DFT results

formula	symmetry	system	method	remark	result	experimental value
CoNiSi2As2	R3m	-	DFT (LDA)	-	N(E) within ~0.2 eV of EF 0.428 states/eV per atom	-
trigonal VHfTaSe6	P3m1, #156	-1.5% biaxial strain in the (0001) plane	PBE+D3(BJ)	-	N(E) within ~0.2 eV of EF 0.455 states/eV per atom; spin polarisation of the electronic states near the Fermi level 20.06 %; max. atomic spin moment ms 1.046 Bohr magnetons; energy relative to the unstrained structure 4.235 meV/atom; mean in-plane stress σ∥ (positive = tensile) -1.921 GPa	-
orthorhombic AuCuSn8	C222, #21	-	DFT-PBEsol	-	N(E) within ~0.2 eV of EF 0.423 states/eV per atom	-
orthorhombic ZrTi2VSi4	Pmm2, #25	at 16 GPa	DFT (LDA)	-	N(E) within ~0.2 eV of EF 0.583 states/eV per atom	-
PtCoPd	Imm2	-	LDA (VWN)	-	N(E) within ~0.2 eV of EF 0.971 states/eV per atom; ⟨vF⟩ 3.376 10⁵ m/s; spin polarisation of the electronic states near the Fermi level -50.83 %; max. atomic spin moment ms 1.953 Bohr magnetons	-
rhombohedral ordered Hf0.5Zr0.5Se2	R-3m, #166	-	DFT-PBEsol	-	N(E) within ~0.2 eV of EF 0.346 states/eV per atom	-
tetragonal Pt6PbSb	P4/mmm, #123	+1.5% uniaxial strain along [110], other dimensions held	DFT-PBEsol	-	N(E) within ~0.2 eV of EF 0.598 states/eV per atom	-
tetragonal ZrCuPb2	P4/nmm, #129	on the lattice of ZrCuSn2	DFT-PBEsol	-	N(E) within ~0.2 eV of EF 0.497 states/eV per atom	-
tetragonal iridium oxide	P42/mnm, #136	-	DFT (LDA)	-	N(E) within ~0.2 eV of EF 0.471 states/eV per atom	-
orthorhombic ZrRu2Nb2N5	Imm2, #44	at 10 GPa	DFT-PBE	-	N(E) within ~0.2 eV of EF 0.488 states/eV per atom	-
cubic NaSr2OsS6	Fm-3m, #225	-	DFT-PBE	-	N(E) within ~0.2 eV of EF 0.981 states/eV per atom	-
Nb2Ti3N5	I4/mmm	-	DFT-r2SCAN	-	N(E) within ~0.2 eV of EF 0.438 states/eV per atom	-
hexagonal IrCu	P-6m2, #187	on the lattice of CoCu	DFT-PBE	-	N(E) within ~0.2 eV of EF 0.857 states/eV per atom; ⟨vF⟩ 4.210 10⁵ m/s	-
orthorhombic LiZrNbAg	Pmm2, #25	-	DFT-r2SCAN	-	N(E) within ~0.2 eV of EF 0.854 states/eV per atom	-
orthorhombic PtPdSi2	Pmn21, #31	-1.5% uniaxial strain along [100]	DFT (LDA)	-	N(E) within ~0.2 eV of EF 0.281 states/eV per atom	-
tetragonal LaMnZn2	P4/mmm, #123	-1.5% biaxial strain in the (001) plane	DFT-r2SCAN	-	N(E) within ~0.2 eV of EF 0.653 states/eV per atom; ⟨vF⟩ 4.545 10⁵ m/s; spin polarisation of the electronic states near the Fermi level -1.44 %; max. atomic spin moment ms 3.756 Bohr magnetons	-
rhombohedral bismuth ferrite	-	-4.5% biaxial strain in the (0001) plane, other dimensions held	SCAN	not the ground state	N(E) within ~0.2 eV of EF 0.326 states/eV per atom; spin polarisation of the electronic states near the Fermi level -36.56 %; max. atomic spin moment ms 3.900 Bohr magnetons	unstrained BiFeO3 (perovskite, R3c): ordered moment = 3.7 μB (for Fe, neutron diffraction)
tetragonal ScBN2	P4/mmm, #123	at 6 GPa	DFT-PBEsol	-	N(E) within ~0.2 eV of EF 0.148 states/eV per atom	-
FeSi2	P4/mmm	+1.5% uniaxial strain along [100]	DFT-PBEsol	-	N(E) within ~0.2 eV of EF 0.397 states/eV per atom; ⟨vF⟩ 2.247 10⁵ m/s	-
cubic LiZn	Pm-3m, #221	-	LAK	-	N(E) within ~0.2 eV of EF 0.283 states/eV per atom	-
rhombohedral Mn2Co4SnSb	R-3m, #166	on the lattice of Mn2Co4GeSb	LDA (VWN)	-	N(E) within ~0.2 eV of EF 0.625 states/eV per atom; spin polarisation of the electronic states near the Fermi level -22.25 %; max. atomic spin moment ms 2.992 Bohr magnetons	-
monoclinic CoPt2NiV4	Pm, #6	-	DFT-PBE	-	N(E) within ~0.2 eV of EF 0.970 states/eV per atom; spin polarisation of the electronic states near the Fermi level 11.63 %; max. atomic spin moment ms 0.912 Bohr magnetons	-
orthorhombic AuAg3	Cmmm, #65	+3.6% shear strain between [010] and [100]	DFT-r2SCAN	-	N(E) within ~0.2 eV of EF 0.262 states/eV per atom	-
Ag5CuSn2	Pmm2	-3% uniaxial strain along [100]	DFT-PBEsol	-	N(E) within ~0.2 eV of EF 0.291 states/eV per atom; applied uniaxial stress (σ > 0 for tension) -2.356 GPa	-